{"formula": "otherwise Cl-covered Ge(001)-2×1", "case": "reaction F* + H* → HF(g) (recombinative desorption) at the two atoms of one dimer (Ge-F and Ge-H), 2.56 nm² cell", "xc": "r2SCAN+rVV10", "TS distance between the F and H atoms that become bonded [angstrom]": 1.23, "d(Ge–H) at the TS (bond cleaved) [angstrom]": 1.82, "d(Ge–F) at the TS (bond cleaved) [angstrom]": 1.97, "lower bound on the imaginary frequency of the transition state [cm^-1]": 1116}